DFT results

HfZrPt2Pd4 [P4/mmm], -1.6% biaxial strain in the (110) plane | r2SCAN (remark: doubtful: the average over energy may be far from the value at the Fermi level itself, and can even change the other way) | density of states within about 0.2 eV of the Fermi energy 0.221 states/eV per atom